We ran vdW-DF-C09 on LaAl2Ge2 (space group P-3m1) and found that its electronic density of states near the Fermi level (within about 0.2 eV) is 0.366 states/eV per atom.
When the (100) surface of Zn3Ge (space group I4/mmm) (8.1 Å film) is calculated with PBEsol (remark: doubtful: it includes the strain energy of another functional's geometry), the surface formation energy is 0.77 J m⁻².
We ran rev-vdW-DF2 on Ti_Hf in L12 HfRh3 (1 in every 8 substituted) and found that its electronic density of states near the Fermi level (within about 0.4 eV) is 0.926 states/eV per atom.
We ran LDA on a neutral Ga-on-In antisite in InGaS2 (space group R3m) (28-atom cell, from the pure elements) (remark: doubtful: it includes the strain energy of another functional's geometry) and found that its formation energy is -0.32 eV.
When CoAl (space group C2/m) is calculated with PBE, the minimum nearest-neighbour distance is 2.404 Å.
When V_O^{0} (site 3 of 5) in Si5P6O25 (space group R-3) (36-atom simulation cell, with respect to the elemental phases) is calculated with MACE-MPA-0+D3(BJ) (machine-learned potential), the formation energy is 5.65 eV.
When NaTaN2 (space group R-3m) is calculated with SevenNet-0 (machine-learned potential), the ΔH_f is -0.95 eV atom⁻¹.
When Sc2ZnSnO6 (space group R3) is calculated with PBE, the calculated maximum bandgap in the neighbourhood of the Fermi energy is 3.112 eV and the calculated HOMO-LUMO gap is 3.112 eV.
When the (11-20) face of Cr2SbTe (space group P-6m2) (8.0 Å slab) is calculated with HSEsol, the magnetization M is 1.76 μ_B/atom.
We ran r2SCAN on the (100) face of Ga5P2As3 (space group Imm2) (7.9 Å slab) and found that its surface formation energy is 0.78 J m⁻².
We ran PBE on V_O^{0} in a sheet of HfO2 (36 atoms/cell) and found that its thickness between the outermost atoms is 1.986 Å, its mean outward displacement of first-shell atoms from the defect site is 0.029 Å and its largest atomic shift in the host crystal is 0.052 Å.
When ThRhGa (space group P-62m) is calculated with LDA (remark: doubtful: it includes the strain energy of another functional's geometry), the ΔH_f is -0.89 eV atom⁻¹.
When the (010) face of Ta2W2Mo (space group Cm) (6.7 Å slab) is calculated with WC (remark: doubtful), the electronic density of states near the Fermi level (within about 0.2 eV) is 0.907 states/eV per atom.
When the (001) surface of ZrTiO4 (space group P2/c) (7.6 Å film) is calculated with HSE06, the ionization potential is 7.08 eV.
When V_Hg^{0} in NaLiHg (space group P-6m2) (36-atom simulation cell, with respect to the elemental phases) is calculated with PET-OMat-S (machine-learned potential), the formation energy is 1.01 eV.
When Ga4Sb2AsP (space group P-42m) is calculated with PET-OMat-S (machine-learned potential), the ΔH_f is -0.21 eV atom⁻¹.
When V_Ga^{0} in GaAs (32 atoms/cell) is calculated with PBE (remark: doubtful: the moment doesn't fit the electron count, so bands are partly filled on this k-mesh), the net spin magnetic moment per cell is 1.888 μ_B and the maximum local spin moment is 0.129 μ_B.
We ran WC on the (010) face of CoNiSi2 (space group Pmn21) (5.1 Å slab) and found that its surface formation energy is 2.93 J m⁻².
We ran PBE on V_O^{0} (next to 1 Ta) in wolframite InTaO4 (space group P2/c) (24 atoms/cell) and found that its largest atomic shift in the host crystal is 0.611 Å.
We ran PBE on the (001) face of rock salt ZrN (space group Fm-3m) (11.5 Å slab) and found that its surface formation energy is 1.35 J m⁻².
We ran HSE06@PBE on Ga4Se3S (space group P3m1) and found that its calculated maximum bandgap in the neighbourhood of the Fermi energy is 1.642 eV and its calculated HOMO-LUMO gap is 1.642 eV.
We ran r2SCAN+D3(BJ)-ATM on Ba_La in La2O3 (space group C2/m) (25% Ba-doped, under -4.5% (11-20) epitaxial strain) and found that its calculated maximum bandgap in the neighbourhood of the Fermi energy is 3.693 eV and its calculated HOMO-LUMO gap is 0.000 eV. When undoped La2O3 (P-3m1) is measured, the band gap is 6.0 eV (indirect, approximate).
We ran HSE06@PBE on Mg3Al2Si3N8 (space group Pm) and found that its calculated bandgap is 4.13 eV.
We ran LAK on Se substituting for I in a sheet of Sb2S2BrI (25% Se) (remark: doubtful) and found that its electron affinity is 5.40 eV.